Computed values

- Na2LiFe3O6 (No. 12): optPBE-vdW V/N 10.4 A^3/atom